DFT results

Formula; Space group; Theory; Result
CaZrNi₂As₂; P6₃/mmc, #194; r²SCAN; "ε_2 at 0.5 eV excluding the intraband (Drude) term 24; ε_2 at 0.75 eV excluding the intraband (Drude) term 22; ε_2 at 1 eV excluding the intraband (Drude) term 16; ε_2 at 1.25 eV excluding the intraband (Drude) term 15; ε_2 at 1.5 eV excluding the intraband (Drude) term 15; ε_2 at 2 eV excluding the intraband (Drude) term 12"
Nb5Sn; Cmmm; r²SCAN; "ε_2 at 0.5 eV excluding the intraband (Drude) term 80; ε_2 at 0.75 eV excluding the intraband (Drude) term 62; ε_2 at 1 eV excluding the intraband (Drude) term 48; ε_2 at 1.25 eV excluding the intraband (Drude) term 40; ε_2 at 1.5 eV excluding the intraband (Drude) term 37; ε_2 at 2 eV excluding the intraband (Drude) term 25"
Mg3Ni4Al; P4/mmm; r²SCAN; "ε_2 at 3 eV excluding the intraband (Drude) term 9.2; ε_2 at 5 eV excluding the intraband (Drude) term 5.2"
Ca₄Pd₃Zn; Pmm2, #25; r²SCAN; "ε_2 at 3 eV excluding the intraband (Drude) term 6.3; ε_2 at 5 eV excluding the intraband (Drude) term 4.1"
Mg₂BiN; R3̄m, #166; r²SCAN; "ε_2 at 0.5 eV excluding the intraband (Drude) term 0.10; ε_2 at 0.75 eV excluding the intraband (Drude) term 0.71; ε_2 at 1 eV excluding the intraband (Drude) term 2.0; ε_2 at 1.25 eV excluding the intraband (Drude) term 2.2; ε_2 at 1.5 eV excluding the intraband (Drude) term 1.6; ε_2 at 2 eV excluding the intraband (Drude) term 1.5"
CaRh2B2; I4/mmm; r²SCAN; "ε_2 at 3 eV excluding the intraband (Drude) term 9.0; ε_2 at 5 eV excluding the intraband (Drude) term 7.1"
YCuAuGa₂; P4/nmm, #129; r²SCAN; "ε_2 at 3 eV excluding the intraband (Drude) term 9.0; ε_2 at 5 eV excluding the intraband (Drude) term 8.3"
ordered Ca₂Hg₀.₅Cd₀.₅Pb; R3̄m, #166; r²SCAN; "ε_2 at 3 eV excluding the intraband (Drude) term 10; ε_2 at 5 eV excluding the intraband (Drude) term 5.1"
La3Tl; Pm-3m; r²SCAN; "ε_2 at 0.5 eV excluding the intraband (Drude) term 62; ε_2 at 0.75 eV excluding the intraband (Drude) term 50; ε_2 at 1 eV excluding the intraband (Drude) term 44; ε_2 at 1.25 eV excluding the intraband (Drude) term 41; ε_2 at 1.5 eV excluding the intraband (Drude) term 34; ε_2 at 2 eV excluding the intraband (Drude) term 23"
SrPd₄Sn₁₂; Im3̄, #204; r²SCAN; "ε_2 at 3 eV excluding the intraband (Drude) term 12; ε_2 at 5 eV excluding the intraband (Drude) term 4.8"
Ca₂ZrRh₃; Cmmm, #65; r²SCAN; "ε_2 at 3 eV excluding the intraband (Drude) term 9.0; ε_2 at 5 eV excluding the intraband (Drude) term 9.2"
Nb4GaSiC2; P-6m2; r²SCAN; "ε_2 at 3 eV excluding the intraband (Drude) term 18; ε_2 at 5 eV excluding the intraband (Drude) term 12"
Y₃SnTe₂; C2/c, #15; r2SCAN+rVV10; "ε_2 at 3 eV excluding the intraband (Drude) term 8.4; ε_2 at 5 eV excluding the intraband (Drude) term 7.9"
Sr₂NiCu₃As₄; P4̄m2, #115; r²SCAN; "ε_2 at 3 eV excluding the intraband (Drude) term 10; ε_2 at 5 eV excluding the intraband (Drude) term 9.1"
Ba₂PdPt₄As₃; P4̄m2, #115; r²SCAN; "ε_2 at 3 eV excluding the intraband (Drude) term 8.8; ε_2 at 5 eV excluding the intraband (Drude) term 7.1"
GdCoSi₃; I4mm, #107; r²SCAN; "ε_2 at 0.5 eV excluding the intraband (Drude) term 40; ε_2 at 0.75 eV excluding the intraband (Drude) term 34; ε_2 at 1 eV excluding the intraband (Drude) term 24; ε_2 at 1.25 eV excluding the intraband (Drude) term 28; ε_2 at 1.5 eV excluding the intraband (Drude) term 37; ε_2 at 2 eV excluding the intraband (Drude) term 23"